DFT results

bilayer of GaSe-type GaInSe2 (Se-Ga-In-Se from the bottom) on SnSe2 in AbC CaaC stacking, stacking listed bottom to top, anions in uppercase, layers strained to a common in-plane lattice constant | r2SCAN+rVV10 (remark: not checked against measurements) | energy relative to AbC AbbA stacking: 81.46 meV per unit cell | vdW gap d_vdW (atomic plane to atomic plane): 3.921 angstrom | potential step ΔV (upper minus lower vacuum): -245.4 mV